First-principles data

When Mo(C6H6)2 adsorbed on a full inhibitor layer of acetylacetone (enol) (bound by Hacac → C5H7O2* + ½ H2; 3.3 per nm²) on bare Mo(110) (1.54 nm² cell) is calculated with transition-state theory on rev-vdW-DF2//r2SCAN+rVV10 (remark: not checked against measurements; a structure isn't fully relaxed; with estimated vibrations), the Arrhenius activation energy E_a,des for desorption of the intact molecule, T = 250 °C is 0.35 eV, the log10 of the molecular desorption rate constant in s⁻¹ at 150 °C is 12.2 and the log10 of the molecular desorption rate constant in s⁻¹ at 250 °C is 13.0.

When wz-AlN:Zn,Hf with 16.7% Zn and 16.7% Hf as percentages of all cation sites ((0001) epitaxial film, +2% biaxial strain, alloy modeled by one Al₃₂Zn₈Hf₈N₄₈ SQS) is calculated with DFT-LDA (remark: the same calculation in r2SCAN+rVV10 missed its lab check), the electromechanical coupling factor kt² is 24.6 %.

When an ordered monolayer of the silanetriol C6H3F5O3Si (O-H* + R-Si(OH)3 → O-Si(OH)2R* + H2O, R = pentafluorophenyl) on (101) surface of α-cristobalite SiO₂ with a single-silanol density of 4.9 nm⁻² (surface density 2.45 molecules per nm², 1 in each cell) is calculated with optB88-vdW on rev-vdW-DF2 geometries (remark: this kind of calculation missed its lab check; such changes were mostly too negative; the silanes aren't cross-linked), the work function shift relative to the uncoated surface, from the vacuum potential step in the absence of band bending is 0.63 eV.

When the reaction AlH(Me-amd)* → Al(Me-amd)* + H* on Al-terminated RuAl(100) (Me-amd: N,N'-dimethylacetamidinate) is calculated with harmonic transition-state theory on optB88-vdW//rev-vdW-DF2 (remark: the same calculation in rev-vdW-DF2 missed its lab check on barriers), the decadic logarithm of the forward rate coefficient in s⁻¹ at 200 °C is 3.8, the decadic logarithm of the forward rate coefficient in s⁻¹ at 300 °C is 5.5, the decadic logarithm of the forward rate coefficient in s⁻¹ at 400 °C is 6.7 and the common logarithm of the rate constant of the back reaction in s⁻¹ per site, at 300 °C and unit coverages is 8.3.

We ran harmonic transition-state theory on r2SCAN+rVV10//rev-vdW-DF2 on Ta(NH)I₃(ads) → Ta(NH)I₂(ads) + I(ads) on ε-TaN(101̄1) (N termination) (remark: the same calculation in rev-vdW-DF2 missed its lab check on barriers; an earlier saddle may be higher; a reactant or product has no intact minimum) and found that its common logarithm of the rate constant of the back reaction in s⁻¹ per site, at 300 °C and unit coverages is 5.1.

When the gas-phase reaction Hf(MeCp)2(CH3)2 + B(OH)(OSiH3)2 → Hf(OB(OSiH3)2)(MeCp)(CH3)2 + MeCpH (second reactant: a molecular model of boron's hydroxyl; surface modeled: silica; MeCpH: 1-methylcyclopentadiene) is calculated with ωB97M-V//ωB97X-D3(BJ), the Eckart κ(T) for the highest transition state at T = 100 °C is 2.9, the Eckart κ(T) for the highest transition state at T = 200 °C is 1.9, the Eckart κ(T) for the highest transition state at T = 300 °C is 1.5 and the Eckart κ(T) for the highest transition state at T = 400 °C is 1.4.

We ran optB88-vdW//rev-vdW-DF2 on the reaction CH2C(O)O* + O* → CHC(O)O* + OH* on Ir(111) (remark: not checked against measurements) and found that its reaction energy at infinite separation of the adsorbed species is 0.41 eV.

When a parallel bilayer of CdI2-type PbCl2 on InSe in AbbA BcA stacking (sites lettered from the bottom, anions in capitals, strained to a common lattice) is calculated with r2SCAN+rVV10 (remark: not checked against measurements), the VBM relative to the vacuum level above (at 0.19 of the way from Γ to K) is -6.049 eV, the layer-projected weight of the valence band maximum (VBM) on layer 1 from the bottom is 96 %, the layer-projected weight of the valence band maximum (VBM) on layer 2 from the bottom is 4 %, the zone-center conduction-band minimum (CBM) measured from the upper-surface vacuum level is -4.317 eV, the projected weight of the lowest-energy conduction band state on layer 1 from the bottom is 91 % and the projected weight of the lowest-energy conduction band state on layer 2 from the bottom is 9 %.

When Al(CH₃)F₂_ads on tungsten (110) is calculated with rev-vdW-DF2 (remark: this method missed its lab check; some starts fell apart, so it may be short-lived), the energy of adsorption (negative = exothermic) is -1.86 eV and the formation energy ΔE_f with respect to solid aluminum and gaseous CH₄, HF and H₂ is -3.91 eV.

We ran r2SCAN+rVV10 on the reaction Be (adatom) + In (top layer) → Be (top layer) + In (adatom) (incorporation of an adatom) on clean InN(112̄0) surface (surface cell area 1.40 nm²) and found that its avg. Be-substrate bond distance (adatom) is 2.46 Å and its d_avg(Be–host) for the bonds of top-layer Be is 1.92 Å.

When the reaction Zr(NMe2)4 → C8H23N4Zr* + H* (by C-H scission, with the H going to the surface's N; Zr(NMe2)4 = tetrakis(dimethylamido)zirconium) on TiN(100) (clean surface) (1.16 nm² surface unit cell) is calculated with r2SCAN+rVV10, the Bader charge on the reacting Ti atom in the transition state is 1.83 e, the Bader charge on the reacting N atom in the transition state is -1.72 e, the Bader charge on the reacting C atom in the transition state is -0.08 e and the Bader charge on the reacting H atom in the transition state is 0.36 e.

We ran ωB97M-V//ωB97X-D3(BJ) on an intermediate in the gas-phase ligand-exchange reaction Rh(CH₂CHCH₂)(CO)₂ + Si₂H₆ → RhH(CO)₂ + CH₂CHCH₂SiH₂SiH₃ (singlet, of the bonds the reaction breaks or makes it has only Rh-C (old) and Rh-H (new)) (remark: not checked against measurements) and found that its enthalpy change from the free reactants at 298 K is -24.9 kJ/mol.

When the etch step (*Si)2(*SiH)GeH + F2(g) → (*Si)2GeHF + *SiHF (F2 breaking the Ge-Si dimer bond) on Si₀.₅Ge₀.₅(100)-(2×1) slab with every dimer atom bonded to a single H (1.22 nm² cell, Ge site starting with one 1.54 Å bond to H and 2.40, 2.41 and 2.44 Å bonds to Si) is calculated with rev-vdW-DF2//r2SCAN+rVV10 (remark: not checked against measurements; one random arrangement of the alloy), the ΔE_rxn (separated reactants → product) is -6.73 eV and the product energy relative to the isolated reactants, at the most favourable site found is -6.88 eV.

We ran r2SCAN ΔSCF on r2SCAN+rVV10 geometries on a Ru atom (in a molecule with no bond to the surface; bonded to 10 C) of intact adsorbed Ru(EtCp)2 on pristine NiAl (110) facet (adsorbed at an areal density of 1.08/nm²) (remark: its lab check passed, but had no case like this; its calibration, in a metal, may not carry over; the hole is probably overscreened in this small cell; a charge-transfer final state, so the main line may lie higher; less sure for a transition metal in a compound) and found that its Ru 3d5/2 core-electron binding energy (CEBE) from E_F on a scale anchored to one measured line is 280.16 eV.

We ran r²SCAN on N/Al(111) (fcc) with one N adatom per cell (surface area per cell: 111 Å²) and found that its average interfacial Al-N bond length (added atoms to substrate) is 1.90 Å.

We ran r²SCAN on V_N at the a-type TED in AlN (aluminium nitride) in P6₃mc (Burgers vector 1/3⟨11-20⟩, line along [0001], glide plane (1-100), core structure: 4 ring, one defect per 10.0 Å of line) (remark: not checked against measurements) and found that its charge transition level ε(+3/+2) at the dislocation core, relative to the bulk VBM is 0.64 eV, its charge transition level ε(+2/+1) at the dislocation core, relative to the bulk VBM is 1.72 eV, its charge transition level ε(+1/0) at the dislocation core, relative to the bulk VBM is 2.45 eV, its charge transition level ε(0/-1) at the dislocation core, relative to the bulk VBM is 2.95 eV, its ε(+3/+2) − E_VBM in the bulk is 0.15 eV and its ε(+2/+1) − E_VBM in the bulk is 0.39 eV.

We ran r2SCAN+rVV10//rev-vdW-DF2 on CpH adsorbed on Al-terminated Al3Ta(110) (remark: the same calculation in rev-vdW-DF2 missed its lab check) and found that its energy of adsorption (negative = exothermic) is -0.89 eV and its E_form using CH₄ gas and H₂ gas as references is 5.87 eV.

We ran harmonic transition-state theory on RPBE//rev-vdW-DF2 on the elementary step SiN(CH₃)₂* + H* → HN(CH₃)₂* + Si* on tetragonal MoSi₂(112) with Si termination (remark: the saddle is only one stage's, and another may be higher; DFT didn't follow the whole path) and found that its lg(k_f/s⁻¹) at 200 °C, site-normalised, unit coverages is 3.0, its lg(k_f/s⁻¹) at 300 °C, site-normalised, unit coverages is 4.8, its lg(k_f/s⁻¹) at 400 °C, site-normalised, unit coverages is 6.1 and its common logarithm of the rate constant of the back reaction in s⁻¹ per site, at 300 °C and unit coverages is 3.5.

When the reaction Ge2H6(g) → GeH3* + GeH3* (dissociative adsorption) at the two atoms of one dimer (bare Si and bare Si) on H-covered silicon (001) surface with 2×1 periodicity, apart from the reaction site, containing one subsurface P atom just under the reaction site (surface cell area 2.36 nm²) is calculated with RPBE//r2SCAN+rVV10 (remark: not checked against measurements), the energy of adsorption before reaction, with negative values for bound states is 0.36 eV and the reaction energy ΔE, separated reactants → product is -0.89 eV.

When the reaction Ti(N(CH3)2)2(C2H5)Cl* → Ti(N(CH3)2)2(C2H4)Cl* + H* on Al-terminated Al3Ti(110) is calculated with optB88-vdW//rev-vdW-DF2 (remark: the same calculation in rev-vdW-DF2 missed its lab check; further bonds break past the saddle), the activation barrier relative to the adsorbed reactant is 0.52 eV.

We ran r2SCAN+rVV10 on Pᵢ in wurtzite cadmium(II) selenide (remark: this charge state isn't settled) and found that its minimum P–Se interatomic distance in charge state +3 is 2.34 Å, its minimum P–Se interatomic distance in charge state +1 is 2.33 Å, its minimum P–Se interatomic distance in charge state 0 is 2.21 Å and its minimum P–Se interatomic distance in charge state -1 is 2.27 Å.

We ran DD-r2SCAN on Zn on Si's site next to interstitial Fe in diamond cubic Si in Fd-3m (net spin 4 μB at charge 0 and 3 μB at charge -1) (remark: from an extrapolated curve; such barriers missed their lab check, and real ones can be far lower) and found that its classical barrier for electron capture at charge state 0 (configuration-coordinate diagram) is 0.36 eV and its classical hole capture barrier at charge -1 from the configuration coordinate diagram is 2.32 eV.

When a Ge dangling bond (backed by two Ge and one O) with P in place of the Ge near the interface of Al2O3 on Ge(001) (interface 2 (lower Ge(001) face in contact with Al₂O₃), 0.2 Å into the Ge) is calculated with HSE (remark: one site in one model), the net magnetic moment (spin only) in charge state 0 is 0.00 μ_B, the d(P–O), shortest bond of the P atom, q = 0 is 1.603 Å and the atomic charge of P in the intrinsic atomic orbital basis, charge state 0 is 0.62 e.

We ran CCSD(T)//PBE0-D3(BJ) on the gas-phase reaction WF3(OH)3 → WF3(OH)2 + OH (remark: not checked against measurements) and found that its bond dissociation enthalpy at 298 K is 363.1 kJ/mol.